DFT results

At the SevenNet-0 (machine-learned potential) level, CaLa2RhS4O2 in P-1 shows a formation enthalpy of -1.83 eV/atom. At the HSE06 level, the (11-20) surface plane of Sc4Pt2AgZn in R-3m (4.7 Å thick film) shows a workfunction of 3.56 eV. According to rev-vdW-DF2, BiAs2SbSe2Te4 in Pm has a volume per atom of 29.0 Å³/atom. According to r²SCAN, a neutral Bi-site vacancy (VBi) in Y5Bi4Te in I4/m (30-atom supercell, elemental reference states) has a defect formation energy of 3.49 eV. At the HSE06 level, a neutral S vacancy (site 1 of 3) in Mg2Zn3S3Te2 in R3m (30-atom cell) shows a mean outward relaxation of the nearest neighbours around the defect of -0.249 angstrom and a maximum atomic displacement in the host lattice of 0.690 angstrom. At the EV93 level, an ultrathin sheet of Mg2VI6 in C2/m (1L) shows an ionization potential (IP) of 4.56 eV. At the r²SCAN+rVV10 level, a neutral H-site vacancy (VH) in Cs4HF3 in Pm-3m (cell size N_atoms = 32) shows a total magnetization of the cell of 1 Bohr magnetons and a largest atomic spin magnetic moment of 0.026 Bohr magnetons. At the SevenNet-0 (machine-learned potential) level, the (11-20) surface plane of BaPdO3 in P63mc (11.3 Å thick film) shows a surface energy γ of 0.57 J/m^2. At the MACE-MPA-0 (machine-learned potential) level, a neutral Sc-site vacancy (VSc) (site 2 of 2) in Sc3GaAl2N6 in P-3m1 (48-atom supercell, elemental reference states) shows a defect formation energy of 6.17 eV. At the SevenNet-l3i5+D3(BJ) (machine-learned potential) level, Cd at the Ga position (CdGa) (site 2 of 2) in Ga4Al3Sb7 in R3 (1 of 8 replaced) shows a substitution energy E_sub of 0.15 eV. At the MS0 level, a neutral Ti-site vacancy (VTi) (site 1 of 2) in Ti3FePd12 in P-6m2 (cell size N_atoms = 48) shows a near-Fermi-level density of states (DOS, window half-width ≈ 0.4 eV) of 0.687 states/eV per atom, a spin polarization near EF of -3.53 % and a largest atomic spin magnetic moment of 3.568 Bohr magnetons. According to HSE06, Cd at the Al position (CdAl) in MoCuAl4 in I4/mmm (1 of 16 replaced) has a near-Fermi-level density of states (DOS, window half-width ≈ 0.4 eV) of 0.135 states/eV per atom. According to HSE06, the (100) surface plane of BaCoO3 in Cmcm (8.5 Å thick film) (remark: doubtful: it includes the strain energy of another functional's geometry) has a surface energy γ of 0.63 J/m^2. At the r²SCAN+SOC level, the (100) surface plane of NbW4Mo2 in Fmm2 (7.9 Å thick film) shows a near-Fermi-level density of states (DOS, window half-width ≈ 0.2 eV) of 0.789 states/eV per atom. At the r²SCAN level, the (010) surface plane of Mn2Ag2AlS6 in C2/m (10.1 Å thick film) shows a total magnetic moment per atom of 0.64 μ_B/atom. At the r²SCAN level, P at the N position (PN) in ZrWN in P4/nmm (1 of 8 replaced) shows a cell parameter a of 3.030 angstrom, a unit-cell edge length c of 9.765 angstrom, a mean dopant-site bond length (CN = 6) of 2.428 angstrom and a relative change in mean atomic volume of 3.198 %. According to AM05, the (100) surface of Sr5CaZn6 in Cmmm (8.0 Å film) has a surface energy γ of 0.85 J/m^2. At the LDA level, Ge at the Al position (GeAl) (next to 8 Al and 4 Cu) in CuAl7 in Cm (1 of 42 replaced) shows a near-Fermi-level density of states (DOS, window half-width ≈ 0.4 eV) of 0.343 states/eV per atom. According to HSE06, Cs2GeI4 in I4/mmm has a volume per atom of 48.2 Å³/atom. According to HSE06, the (100) surface plane of RbCaSb in P4/nmm (10.7 Å thick film) has an electron affinity of 2.03 eV. According to r²SCAN, the (100) surface plane of Sc4FeRh3 in I4/mmm (8.9 Å thick film) (remark: doubtful) has a workfunction of 3.98 eV. At the HSE06 level, the (11-20) surface plane of CsKZn2As2 in P-3m1 (8.4 Å thick film) shows a calculated band gap Eg of 1.72 eV. According to PBEsol, Pb at the Ga position (PbGa) (site 2 of 2) in CrRh4CuGa2 in P4/mmm (1 of 8 replaced) has a near-Fermi-level density of states (DOS, window half-width ≈ 0.4 eV) of 0.647 states/eV per atom, a spin polarization near EF of -2.65 %, a total magnetization of the cell of 0.378 Bohr magnetons and a largest atomic spin magnetic moment of 2.578 Bohr magnetons. At the MS0 level, CsLiCu2Br4 in I222 shows an average electron effective mass of 0.58 mₑ. According to HSE06, neutral antisite C on the Si sublattice (CSi) (site 6 of 10) in GeSi13C2 in Cm (cell size N_atoms = 32) has a near-Fermi-level density of states (DOS, window half-width ≈ 0.4 eV) of 0.046 states/eV per atom. At the r²SCAN level, Ti2ZrNi4Si4 in Immm shows a calculated band gap Eg of 0.00 eV. At the HISS level, YScIn2N4 in P21/m shows a calculated band gap Eg of 2.88 eV. According to PBEsol, Pb2Sn8SeSTe8 in Cmmm (remark: doubtful) has a formation enthalpy of -0.35 eV/atom. At the HSE06 level, ScBiO4 in Cmmm (remark: doubtful) shows a calculated largest eigenvalue gap in the neighborhood of the Fermi level of 1.933 eV. At the PBEsol level, a (101) film of WRh3Al2 (about 11 Å thick ({301} on the underlying tetragonal axes), with Ga for the outermost Al) shows a calculated band gap Eg of 0.00 eV. At the MVS level, the (100) surface plane of BaCuCrAs2 in I-4m2 (6.1 Å thick film) shows a calculated band gap Eg of 0.00 eV. At the MACE-MPA-0 (machine-learned potential) level, MgZnHfO4 in Cm shows a Hill-averaged shear modulus GH of 53.48 GPa, a Hill Young's modulus EH of 142.8 GPa, a highest Γ-point phonon frequency of the simulation cell of 693.7 cm⁻¹, an enthalpy of mixing ΔH_mix from the C2/m end members Zn2HfO4 and Mg2HfO4 of 1.594 meV per atom, an isotropic Poisson ratio (VRH) of 0.335 and a longitudinal wave velocity of the polycrystalline aggregate of 6.011 km s⁻¹.